Calculated properties

a free-standing (111) film of 5 cation layers cut from polar orthorhombic (Pca21) ZrO2, polar axis c, with 3 NH3 taken up on each face per 46 Å² cell by r2SCAN+rVV10 (remark: not checked against measurements) => mean cation–anion bond length in cation layer 1 (numbered from the positively polarized face) 2.143 angstrom, mean cation–anion bond length in cation layer 2 (numbered from the positively polarized face) 2.143 angstrom, mean cation–anion bond length in cation layer 3 (numbered from the positively polarized face) 2.141 angstrom, mean cation–anion bond length in cation layer 4 (numbered from the positively polarized face) 2.142 angstrom, mean cation–anion bond length in cation layer 5 (numbered from the positively polarized face) 2.154 angstrom
polar o-phase (Pca21) HfO₂ (001) film with 5 layers of metal ions and vacuum on both sides, polar along c, both faces bare and identified by their as-cleaved polarity by r2SCAN+rVV10 (remark: not checked against measurements; the film left that phase as it relaxed, and what it became depends on the search) => mean cation–anion bond length in cation layer 1 (numbered from the positively polarized face) 2.048 angstrom, mean cation–anion bond length in cation layer 2 (numbered from the positively polarized face) 2.105 angstrom, mean cation–anion bond length in cation layer 3 (numbered from the positively polarized face) 2.112 angstrom, mean cation–anion bond length in cation layer 4 (numbered from the positively polarized face) 2.085 angstrom, mean cation–anion bond length in cation layer 5 (numbered from the positively polarized face) 2.033 angstrom
vacuum-separated Hf₀.₅Zr₀.₅O₂ (100) slab containing 8 cation planes and constructed from the antipolar orthorhombic structure (space group Pbca), pristine surface, alternating planes of hafnium and zirconium, indexed using lattice parameters 10.0, 5.2 and 5.1 Å by r2SCAN+rVV10 (remark: not checked against measurements) => average bond length d_avg in cation layer 1 from the surface (mean of both sides of the slab) 2.080 angstrom, average bond length d_avg in cation layer 2 from the surface (mean of both sides of the slab) 2.137 angstrom, average bond length d_avg in cation layer 3 from the surface (mean of both sides of the slab) 2.144 angstrom, average bond length d_avg in cation layer 4 from the surface (mean of both sides of the slab) 2.141 angstrom
free-standing GeO₂(101) thin film (rutile, P42/mnm, 3 cation layers), pristine surface by r2SCAN+rVV10 (remark: not checked against measurements; it may have no barrier to the lower form; only metastable) => average bond length d_avg in cation layer 1 from the surface (mean of both sides of the slab) 1.797 angstrom, average bond length d_avg in cation layer 2 from the surface (mean of both sides of the slab) 1.876 angstrom
self-supporting (112)-cut sheet of tetragonal anatase (I41/amd) TiO₂ made up of 6 layers of cations, with 4 adsorbed H₂O per face in a 29 Å² surface unit cell by r2SCAN+rVV10 (remark: not checked against measurements) => average bond length d_avg in cation layer 1 from the surface (mean of both sides of the slab) 1.938 angstrom, average bond length d_avg in cation layer 2 from the surface (mean of both sides of the slab) 1.944 angstrom, average bond length d_avg in cation layer 3 from the surface (mean of both sides of the slab) 1.946 angstrom